additional N atom in a-Ru₇₂B₂₈, averaged over cells, excluding ZPE by DFT-r2SCAN (remark: not checked against measurements; a most stable site has a host atom moved to another place, and a lower one may have been missed; a learned potential made the glass) → absorption energy per atom at the most stable site relative to N₂ gas 0.27 eV